Calculated properties

transition-state theory on rev-vdW-DF2//r2SCAN+rVV10 gives the reaction CCTBA → Co2(CO)6* + C6H10* (CCTBA = dicobalt hexacarbonyl tert-butylacetylene) at a full inhibitor layer of aniline (bound by aniline → C6H6N* + ½ H2; 4.5 per nm²), less one molecule per cell, on bare TiN(100) surface (surface cell area 1.78 nm², p = 10 Pa) (remark: not checked against measurements; from a constrained structure, not a true saddle; its electronic state is in doubt; the inhibitors move aside, over an unknown barrier; with estimated vibrations) a log10 of the forward rate constant from the adsorbed state (s⁻¹) at 250 °C of -41.0.

transition-state theory on HSE06-D3(BJ)//r2SCAN+rVV10 predicts that the reaction O-[C3H9Si]* + AlH3(NMe3) → O-AlH2(NMe3)* + [C3H9Si]H (AlH3(NMe3) = trihydrido(trimethylamine)aluminium) at a full inhibitor layer of (dimethylamino)trimethylsilane (bound by SiMe3(NMe2) + H* → SiC3H9* + C2H7N; 0.7 per nm²) on methyl-terminated amorphous SiO2 with residual OH (2.8 Si-CH3 and 1.4 OH per nm²), a model of SiOCH (surface cell area 1.45 nm², p = 10 Pa) (remark: not checked against measurements; an unconfirmed saddle; one patch of a glass that a learned potential made; the slab may have a lower form; with estimated vibrations) has a log10 of the forward rate constant from the adsorbed state (s⁻¹) at 250 °C of 2.0.

transition-state theory on optB88-vdW//r2SCAN+rVV10 gives the reaction SiMe2(nOct)(NMe2) → SiMe2(nOct)* + NMe2* (SiMe2(nOct)(NMe2) = (dimethylamino)dimethyl(octyl)silane) on amorphous HfO2 with 6.7 OH per nm² (2.39 nm² cell, gas at 10 Pa) (remark: r2SCAN+rVV10 missed its lab check on sticking probabilities; includes a rearrangement of the surface; one patch of a glass that a learned potential made; with estimated vibrations) a log10 of the forward rate constant from the adsorbed state (s⁻¹) at 250 °C of -5.7.

transition-state theory on HSE06-D3(BJ)//r2SCAN+rVV10 predicts that the reaction SiPh(OMe)3 → SiPh(OMe)2* + OMe* (with one of the surface's OH pulled off it and onto the Si, so that the unit has no bond to the surface; SiPh(OMe)3 = trimethoxy(phenyl)silane) on amorphous Al2O3 with 7.2×10¹⁴ OH/cm² (surface cell area 2.22 nm², p = 10 Pa) (remark: r2SCAN+rVV10 missed its lab check on sticking probabilities; a higher saddle may lie on the way; one patch of a glass that a learned potential made; the slab has a lower form; with estimated vibrations) has a log10 of the forward rate constant from the adsorbed state (s⁻¹) at 250 °C of 1.4.

transition-state theory on optB88-vdW//r2SCAN+rVV10 gives the reaction Ru(tmm)(CO)3 → Ru(tmm)(CO)2* + CO (Ru(tmm)(CO)3 = tricarbonyl(trimethylenemethane)ruthenium) at a full inhibitor layer of ethanol (bound by EtOH + OH* → C2H5O* + H2O; 3.4 per nm²), less one molecule per cell, on model native oxide of Mo: a-MoO3, 4.1 OH nm⁻² (surface cell area 1.46 nm², p = 10 Pa) (remark: not checked against measurements; from a constrained structure, not a true saddle; one patch of a glass that a learned potential made; with estimated vibrations) a log10 of the forward rate constant from the adsorbed state (s⁻¹) at 250 °C of -0.2.

transition-state theory on optB88-vdW//r2SCAN+rVV10 predicts that the reaction CoCp(CO)2 → Co(C5H5)(CO)* + CO* (CoCp(CO)2 = dicarbonyl(cyclopentadienyl)cobalt) at a full inhibitor layer of butanethiol (bound by BuSH → C4H9S* + ½ H2; 6.1 per nm²) on bare Cu(111) surface (surface cell area 1.48 nm², p = 10 Pa) (remark: not checked against measurements; from a constrained structure, not a true saddle; the inhibitors move aside, over an unknown barrier; the top may be a constrained point on the way into the layer; with estimated vibrations) has a log10 of the forward rate constant from the adsorbed state (s⁻¹) at 250 °C of -41.3.

transition-state theory on rev-vdW-DF2//r2SCAN+rVV10 gives the reaction [C4H9S]* + Ta(NtBu)(NMe2)3 → NMe2* + [C4H9S]Ta(NtBu)(NMe2)2 (Ta(NtBu)(NMe2)3 = (tert-butylimido)tris(dimethylamido)tantalum) at a full inhibitor layer of butanethiol (bound by BuSH → C4H9S* + ½ H2; 5.7 per nm²), less one molecule per cell, on bare Ru(0001) surface (surface cell area 1.57 nm², p = 10 Pa) (remark: not checked against measurements; from a constrained structure, not a true saddle; with estimated vibrations) a log10 of the forward rate constant from the adsorbed state (s⁻¹) at 250 °C of -41.5.

transition-state theory on rev-vdW-DF2//r2SCAN+rVV10 gives the reaction Ge-H* + SiCl4 → Ge-SiCl3* + HCl on Si0.5Ge0.5(100)-(2×1), with one H on each dimer atom (1.22 nm² cell, gas at 10 Pa) (remark: this method missed its lab check on sticking probabilities; one random arrangement of the alloy; other bonds change too; with estimated vibrations) a log10 of the forward rate constant from the adsorbed state (s⁻¹) at 250 °C of -3.4.

transition-state theory on rev-vdW-DF2//r2SCAN+rVV10 gives the reaction Hf(NMe2)4 → Hf(NMe2)3* + NMe2* (Hf(NMe2)4 = tetrakis(dimethylamido)hafnium) at a full inhibitor layer of butanethiol (bound by BuSH → C4H9S* + ½ H2; 5.3 per nm²) on O-precovered W(110) (θ = 0.5 ML, threefold hollows, 2×1 structure) (surface cell area 1.70 nm², p = 10 Pa) (remark: not checked against measurements; from a constrained structure, not a true saddle; with estimated vibrations) a log10 of the forward rate constant from the adsorbed state (s⁻¹) at 250 °C of -55.6.

transition-state theory on optB88-vdW//r2SCAN+rVV10 gives the reaction [C6H6N]* + Ta(NMe2)5 → NMe2* + [C6H6N]Ta(NMe2)4* (Ta(NMe2)5 = pentakis(dimethylamido)tantalum) at a full inhibitor layer of aniline (bound by aniline → C6H6N* + ½ H2; 3.9 per nm²), less one molecule per cell, on bare cubic TaN(100), distorted (1.54 nm² cell, gas at 10 Pa) (remark: not checked against measurements; from a constrained structure, not a true saddle; its electronic state is in doubt; the ideal slab's distortion is peculiar to this cell; with estimated vibrations) a log10 of the forward rate constant from the adsorbed state (s⁻¹) at 250 °C of -49.6.

transition-state theory on rev-vdW-DF2//r2SCAN+rVV10 predicts that the reaction [C4H12O3Si]* + Mo(CO)6 → [C4H12O3Si]Mo(CO)5* + CO at a full inhibitor layer of butyltrihydroxysilane (bound by Si(nBu)(OH)3 → SiC4H11O3* + ½ H2; 5.2 per nm²), less one molecule per cell, on bare Mo(110) (1.54 nm² cell, gas at 10 Pa) (remark: not checked against measurements; from a constrained structure, not a true saddle; the reference layer relaxed to a lower form; with estimated vibrations) has a log10 of the forward rate constant from the adsorbed state (s⁻¹) at 250 °C of -37.2.

transition-state theory on optB88-vdW//r2SCAN+rVV10 gives the reaction [C4H7O]* + MoCl5 → Cl* + [C4H7O]MoCl4* at a full inhibitor layer of butanal (bound by butanal → C4H7O* + ½ H2; 6.1 per nm²) on bare Co(0001) (1.47 nm² cell, gas at 10 Pa) (remark: not checked against measurements; a structure isn't fully relaxed; an upper limit; from a constrained structure, not a true saddle; the adsorbed precursor is ionized, so this holds only at about one per cell; the top may be a constrained point on the way into the layer; the true top may be higher; with estimated vibrations) a log10 of the forward rate constant from the adsorbed state (s⁻¹) at 400 °C of -15.7.

transition-state theory on rev-vdW-DF2//r2SCAN+rVV10 predicts that the reaction [C6H5O]* + Hf(NMe2)4 → NMe2* + [C6H5O]Hf(NMe2)3 (Hf(NMe2)4 = tetrakis(dimethylamido)hafnium) at a full inhibitor layer of phenol (bound by phenol → C6H5O* + H*; 1.7 per nm²) on a-Si3N4 with an areal density of 4.3 per nm² for NH2 and 4.3 per nm² for NH (surface cell area 1.16 nm², p = 10 Pa) (remark: not checked against measurements; from a constrained structure, not a true saddle; its edge-sharing tetrahedra may be unusually reactive; one patch of a glass that a learned potential made; the slab has a lower form; with estimated vibrations) has a log10 of the forward rate constant from the adsorbed state (s⁻¹) at 250 °C of -8.4.

transition-state theory on HSE06-D3(BJ)//r2SCAN+rVV10 predicts that the reaction C5H13O2Si* + H2 → C5H14O2Si + H* at a full inhibitor layer of trimethoxy(propyl)silane (bound by Si(nPr)(OMe)3 + H* → SiC5H13O2* + CH4O; 2.0 per nm²) on amorphous WO3 with 4.1 OH per nm² (a model of tungsten's native oxide) (1.46 nm² cell, gas at 10 Pa) (remark: r2SCAN+rVV10 missed its lab check on layers' densities and losses; one patch of a glass that a learned potential made; the saddle covers only part of the step; with estimated vibrations) has a log10 of the forward rate constant from the adsorbed state (s⁻¹) at 250 °C of -13.3.

transition-state theory on optB88-vdW//r2SCAN+rVV10 predicts that the reaction O-H* + hexyne → O-(hexyne·H)* (hexyne = 3-hexyne) on Ru(0001) surface covered by disordered RuO2 with 3.8 OH/nm² (Ru native-oxide model) (surface cell area 1.57 nm², p = 10 Pa) (remark: r2SCAN+rVV10 missed its lab check on sticking probabilities; a structure isn't fully relaxed; its electronic state is in doubt; one patch of a glass that a learned potential made; other bonds change too; the path was followed in a higher electronic state; with estimated vibrations) has a log10 of the forward rate constant from the adsorbed state (s⁻¹) at 250 °C of -1.2.

transition-state theory on HSE06-D3(BJ)//r2SCAN+rVV10 gives the reaction O-[C6H11]* + Ru(EtCp)2 → O-Ru(EtCp)* + [C6H11]EtCp (Ru(EtCp)2 = bis(ethylcyclopentadienyl)ruthenium) at a full inhibitor layer of 3-hexyne (bound by hexyne + H* → C6H11*; 2.8 per nm²) on OH-terminated wz-CoO(0001), 5.7 bridge-bonded OH per nm², a model for cobalt's native oxide (surface cell area 1.40 nm², p = 10 Pa) (remark: not checked against measurements; from a constrained structure, not a true saddle; with estimated vibrations) a log10 of the forward rate constant from the adsorbed state (s⁻¹) at 250 °C of -52.8.